Q: What does harmonic transition-state theory on optB88-vdW//rev-vdW-DF2 give for the reaction Al(CH3)3* + RhCl(CO)2* → Al(CH3)3Cl* + Rh(CO)2* on Al/Rh-terminated RhAl(110) (remark: the same calculation in rev-vdW-DF2 missed its lab check on barriers)?
A: The log10 of the forward rate constant in s⁻¹ (200 °C, per site at unit coverages) is 10.2, the log10 of the forward rate constant in s⁻¹ (300 °C, per site at unit coverages) is 10.7 and the log10 of the forward rate constant in s⁻¹ (400 °C, per site at unit coverages) is 11.0.

Task: estimate the harmonic transition-state theory on optB88-vdW//rev-vdW-DF2 result for the reaction SiN(C(CH3)(NCH3))(CH3)* → Me-amd* + Si* on Si-terminated CoSi2(111) (Me-amd: N,N'-dimethylacetamidinate) (remark: the same calculation in rev-vdW-DF2 missed its lab check on barriers).
Answer: log10 of the forward rate constant in s⁻¹ (200 °C) -2.3, log10 of the forward rate constant in s⁻¹ (300 °C) 0.6, log10 of the forward rate constant in s⁻¹ (400 °C) 2.6 and log10 of the backward rate constant in s⁻¹ (300 °C, per site at unit coverages) 4.1

Task: estimate the harmonic transition-state theory on RPBE//rev-vdW-DF2 result for the reaction CH2NCH* + O* → CH2NC* + OH* on the Cu(111) surface.
Answer: log10 of the forward rate constant in s⁻¹ (200 °C, per site at unit coverages) 7.8, log10 of the forward rate constant in s⁻¹ (300 °C, per site at unit coverages) 8.8, log10 of the forward rate constant in s⁻¹ (400 °C, per site at unit coverages) 9.6 and log10 of the backward rate constant in s⁻¹ (300 °C, per site at unit coverages) 1.1

Q: What does harmonic transition-state theory on rev-vdW-DF2 give for the reaction Al(CH3)* + H* → Al* + CH4* on Mo(111) (remark: this method missed its lab check on barriers)?
A: The log10 of the forward rate constant in s⁻¹ (200 °C, per site at unit coverages) is 4.4, the log10 of the forward rate constant in s⁻¹ (300 °C, per site at unit coverages) is 6.0, the log10 of the forward rate constant in s⁻¹ (400 °C, per site at unit coverages) is 7.1 and the log10 of the backward rate constant in s⁻¹ (300 °C, per site at unit coverages) is 6.5.

Task: estimate the harmonic transition-state theory on optB88-vdW//rev-vdW-DF2 result for the decomposition of surface-bound SiIOCH3 to surface-bound CH3O and SiI on silicon-terminated NbSi2(10-12) (remark: the same calculation in rev-vdW-DF2 missed its lab check on barriers; the surface itself rearranges; the barrier may be too low, as DFT didn't follow the whole path).
Answer: log10 of the forward rate constant in s⁻¹ (200 °C) 11.6, log10 of the forward rate constant in s⁻¹ (300 °C) 11.8 and log10 of the forward rate constant in s⁻¹ (400 °C) 11.9

Task: estimate the harmonic transition-state theory on RPBE//rev-vdW-DF2 result for the reaction CH2C(CH)CH2* + O* → CH2C(C)CH2* + OH* on the Ru(0001) surface.
Answer: log10 of the forward rate constant in s⁻¹ (200 °C, per site at unit coverages) -1.3, log10 of the forward rate constant in s⁻¹ (300 °C, per site at unit coverages) 1.3, log10 of the forward rate constant in s⁻¹ (400 °C, per site at unit coverages) 3.1 and log10 of the backward rate constant in s⁻¹ (300 °C, per site at unit coverages) 4.3

Task: estimate the harmonic transition-state theory on RPBE//rev-vdW-DF2 result for the reaction Ti(C6H6)* → Ti* + C6H6* on Si-terminated C49-TiSi2(021) (axes a < c < b) (remark: only an estimate, as no saddle converged).
Answer: log10 of the forward rate constant in s⁻¹ (200 °C) -4.2, log10 of the forward rate constant in s⁻¹ (300 °C) -1.1, log10 of the forward rate constant in s⁻¹ (400 °C) 1.2 and log10 of the backward rate constant in s⁻¹ (300 °C, per site at unit coverages) 8.9

Q: What does harmonic transition-state theory on rev-vdW-DF2 give for NH3* → NH2* + H* on Rh(111) precovered with 4.0 Cl/nm² (1.01 nm² of surface per periodic cell) (remark: this method missed its lab check on clean surfaces' barriers)?
A: The log10 of the forward rate constant in s⁻¹ (200 °C) is -1.4, the log10 of the forward rate constant in s⁻¹ (300 °C) is 1.1, the log10 of the forward rate constant in s⁻¹ (400 °C) is 2.8, the log10 of the backward rate constant in s⁻¹ (300 °C, per site at unit coverages) is 4.5 and the log10 of the reaction probability per collision from the gas (300 °C, if the layer doesn't block it) is -5.6.

Task: estimate the harmonic transition-state theory on r2SCAN+rVV10//rev-vdW-DF2 result for the reaction Co(tmeda)Cl2* + Al(N(CH3)2)2* → Co(tmeda)Cl* + Al(N(CH3)2)2Cl* on Al/Co-terminated CoAl(110) (tmeda: tetramethylethylenediamine) (remark: the same calculation in rev-vdW-DF2 missed its lab check on barriers; the energy of spin polarization is rev-vdW-DF2's; close to its periodic image, so may depend on the cell's size; may be too high, as its change with spin is borrowed; only an estimate, as no saddle converged; the slab's lower magnetic state isn't used).
Answer: log10 of the forward rate constant in s⁻¹ (200 °C, per site at unit coverages) 7.5, log10 of the forward rate constant in s⁻¹ (300 °C, per site at unit coverages) 8.2, log10 of the forward rate constant in s⁻¹ (400 °C, per site at unit coverages) 8.7 and log10 of the backward rate constant in s⁻¹ (300 °C, per site at unit coverages) 0.3

Q: What does harmonic transition-state theory on rev-vdW-DF2 give for the reaction SiFI* → SiI* + F* on Si-terminated ZrSi2(021) (axes c < a < b) (remark: this method missed its lab check on barriers)?
A: The log10 of the forward rate constant in s⁻¹ (200 °C) is 6.8, the log10 of the forward rate constant in s⁻¹ (300 °C) is 7.9, the log10 of the forward rate constant in s⁻¹ (400 °C) is 8.6 and the log10 of the backward rate constant in s⁻¹ (300 °C, per site at unit coverages) is 4.6.

Task: estimate the harmonic transition-state theory on rev-vdW-DF2 result for the reaction NH* + O* → OH* + N* on Ni/Si-terminated NiSi(010) (axes b < a < c) (remark: this method missed its lab check on barriers).
Answer: log10 of the forward rate constant in s⁻¹ (200 °C, per site at unit coverages) -2.3, log10 of the forward rate constant in s⁻¹ (300 °C, per site at unit coverages) 0.4, log10 of the forward rate constant in s⁻¹ (400 °C, per site at unit coverages) 2.3 and log10 of the backward rate constant in s⁻¹ (300 °C, per site at unit coverages) 5.2

Task: estimate the harmonic transition-state theory on r2SCAN+rVV10//rev-vdW-DF2 result for the dissociation of adsorbed CH3N(C)CH2 into adsorbed CH3N(C)CH and H on W(110) (remark: the same calculation in rev-vdW-DF2 missed its lab check on barriers).
Answer: log10 of the forward rate constant in s⁻¹ (200 °C) 10.6, log10 of the forward rate constant in s⁻¹ (300 °C) 11.1, log10 of the forward rate constant in s⁻¹ (400 °C) 11.4 and log10 of the backward rate constant in s⁻¹ (300 °C, per site at unit coverages) 4.4

Task: estimate the harmonic transition-state theory on r2SCAN+rVV10//rev-vdW-DF2 result for the reaction CH3C(CH3)OH* → CH3C(CH2)OH* + H* on Co(0001) (remark: the same calculation in rev-vdW-DF2 missed its lab check on barriers).
Answer: log10 of the forward rate constant in s⁻¹ (200 °C) 10.2, log10 of the forward rate constant in s⁻¹ (300 °C) 10.6, log10 of the forward rate constant in s⁻¹ (400 °C) 11.0 and log10 of the backward rate constant in s⁻¹ (300 °C, per site at unit coverages) 3.8

Task: estimate the harmonic transition-state theory on r2SCAN+rVV10//rev-vdW-DF2 result for H2* + F* → HF* + H* on Ir(211) (remark: the same calculation in rev-vdW-DF2 missed its lab check on barriers; the program warned about an electronic state; the path may rise further; only an estimate, as no saddle converged).
Answer: log10 of the forward rate constant in s⁻¹ (200 °C, per site at unit coverages) 9.5, log10 of the forward rate constant in s⁻¹ (300 °C, per site at unit coverages) 9.7, log10 of the forward rate constant in s⁻¹ (400 °C, per site at unit coverages) 9.9 and log10 of the backward rate constant in s⁻¹ (300 °C, per site at unit coverages) 5.7

Task: estimate the harmonic transition-state theory on r2SCAN+rVV10//rev-vdW-DF2 result for the dissociation of adsorbed Ti(NH3) into adsorbed Ti(NH2) and H on the N/Ti-terminated TiN(100) surface (remark: the same calculation in rev-vdW-DF2 missed its lab check on barriers; the barrier may be too low, as DFT didn't follow the whole path).
Answer: log10 of the forward rate constant in s⁻¹ (200 °C) 11.3, log10 of the forward rate constant in s⁻¹ (300 °C) 11.6, log10 of the forward rate constant in s⁻¹ (400 °C) 11.8 and log10 of the backward rate constant in s⁻¹ (300 °C, per site at unit coverages) 3.8

Task: estimate the harmonic transition-state theory on r2SCAN+rVV10//rev-vdW-DF2 result for Ni(PF3)4(ads) → Ni(PF3)3(ads) + PF3(ads) on NiAl(110) (Al/Ni termination, Al precoverage 12.2 nm⁻²) (1.64 nm² of surface per periodic cell) (remark: the same calculation in rev-vdW-DF2 missed its lab check on clean surfaces' barriers; may be too fast, as any rise to the separated fragments isn't counted).
Answer: log10 of the forward rate constant in s⁻¹ (200 °C) 0.2, log10 of the forward rate constant in s⁻¹ (300 °C) 2.4, log10 of the forward rate constant in s⁻¹ (400 °C) 3.9 and log10 of the reaction probability per collision from the gas (300 °C) -11.0

Task: estimate the harmonic transition-state theory on rev-vdW-DF2 result for the reaction CH3NCH* → CH2NCH* + H* on Ru/Si-terminated CsCl-type RuSi(110) (remark: this method missed its lab check on barriers).
Answer: log10 of the forward rate constant in s⁻¹ (200 °C) -0.2, log10 of the forward rate constant in s⁻¹ (300 °C) 1.9, log10 of the forward rate constant in s⁻¹ (400 °C) 3.4 and log10 of the backward rate constant in s⁻¹ (300 °C, per site at unit coverages) 7.3

Task: estimate the harmonic transition-state theory on rev-vdW-DF2 result for the reaction AlH2(N(CH3)2)* → AlH(N(CH3)2)* + H* on Al-terminated RuAl(100) (remark: this method missed its lab check on barriers).
Answer: log10 of the forward rate constant in s⁻¹ (200 °C) 4.3, log10 of the forward rate constant in s⁻¹ (300 °C) 5.9, log10 of the forward rate constant in s⁻¹ (400 °C) 7.0, log10 of the backward rate constant in s⁻¹ (300 °C, per site at unit coverages) 10.1 and log10 of the reaction probability per collision from the gas (300 °C) 0.0

Q: What does harmonic transition-state theory on RPBE//rev-vdW-DF2 give for the elementary step cyclo[C(CH3)CH2CH2CH2CH]* → cyclo[C(CH3)CH2CH2CHCH]* + H* over Si-terminated PtSi(011) (lattice parameters b < a < c) (remark: the saddle is mainly another motion than the bond's breaking)?
A: The log10 of the forward rate constant in s⁻¹ (200 °C) is 2.2, the log10 of the forward rate constant in s⁻¹ (300 °C) is 4.3, the log10 of the forward rate constant in s⁻¹ (400 °C) is 5.7, the log10 of the backward rate constant in s⁻¹ (300 °C, per site at unit coverages) is 3.4 and the log10 of the reaction probability per collision from the gas (300 °C) is -9.1.

Q: What does harmonic transition-state theory on optB88-vdW//rev-vdW-DF2 give for the reaction SiClF3* → SiClF2* + F* on Si-terminated Mo3Si(110) (remark: the same calculation in rev-vdW-DF2 missed its lab check on barriers)?
A: The log10 of the forward rate constant in s⁻¹ (200 °C) is 4.9, the log10 of the forward rate constant in s⁻¹ (300 °C) is 6.1, the log10 of the forward rate constant in s⁻¹ (400 °C) is 6.9, the log10 of the backward rate constant in s⁻¹ (300 °C, per site at unit coverages) is 0.3 and the log10 of the reaction probability per collision from the gas (300 °C) is -6.7.

Q: What does harmonic transition-state theory on optB88-vdW//rev-vdW-DF2 give for the dissociation of CH3* into CH2* and H* on Si-terminated hexagonal MoSi2(10-11) (remark: the same calculation in rev-vdW-DF2 missed its lab check on barriers)?
A: The log10 of the forward rate constant in s⁻¹ (200 °C) is 3.8, the log10 of the forward rate constant in s⁻¹ (300 °C) is 5.3, the log10 of the forward rate constant in s⁻¹ (400 °C) is 6.3 and the log10 of the backward rate constant in s⁻¹ (300 °C, per site at unit coverages) is 5.1.

Task: estimate the harmonic transition-state theory on rev-vdW-DF2 result for the surface step AlH(CH3)2Br* + TiBr3* → Ti(CH3)Br3* + AlH(CH3)Br* on the aluminum-terminated (110) face of Al3Ti (remark: this method missed its lab check on barriers; the program warned about an electronic state).
Answer: log10 of the forward rate constant in s⁻¹ (200 °C, per site at unit coverages) 7.6, log10 of the forward rate constant in s⁻¹ (300 °C, per site at unit coverages) 8.3, log10 of the forward rate constant in s⁻¹ (400 °C, per site at unit coverages) 8.8 and log10 of the backward rate constant in s⁻¹ (300 °C, per site at unit coverages) 6.1

Task: estimate the harmonic transition-state theory on r2SCAN+rVV10//rev-vdW-DF2 result for the HF* + O* → OH* + F* step on the Si-terminated (112) facet of tetragonal WSi2 (remark: the same calculation in rev-vdW-DF2 missed its lab check on barriers; the surface itself rearranges; a lower minimum lies just before the saddle; the saddle is mainly another motion than the bond's breaking).
Answer: log10 of the forward rate constant in s⁻¹ (200 °C, per site at unit coverages) 13.0, log10 of the forward rate constant in s⁻¹ (300 °C, per site at unit coverages) 12.8 and log10 of the forward rate constant in s⁻¹ (400 °C, per site at unit coverages) 12.6

Q: What does harmonic transition-state theory on optB88-vdW//rev-vdW-DF2 give for the reaction NH3* + Cl* → NH2* + HCl* on Ni-terminated δ-Ni2Si(100) (axes b < a < c) (remark: the same calculation in rev-vdW-DF2 missed its lab check on barriers)?
A: The log10 of the forward rate constant in s⁻¹ (200 °C, per site at unit coverages) is -1.3, the log10 of the forward rate constant in s⁻¹ (300 °C, per site at unit coverages) is 1.0, the log10 of the forward rate constant in s⁻¹ (400 °C, per site at unit coverages) is 2.7 and the log10 of the backward rate constant in s⁻¹ (300 °C, per site at unit coverages) is 10.9.

Task: estimate the harmonic transition-state theory on rev-vdW-DF2 result for the reaction TaCl3* → TaCl2* + Cl* on Al-terminated Al3Ta(110) (remark: this method missed its lab check on barriers).
Answer: log10 of the forward rate constant in s⁻¹ (200 °C) 9.0, log10 of the forward rate constant in s⁻¹ (300 °C) 9.6, log10 of the forward rate constant in s⁻¹ (400 °C) 10.1, log10 of the backward rate constant in s⁻¹ (300 °C, per site at unit coverages) 9.2 and log10 of the reaction probability per collision from the gas (300 °C) 0.0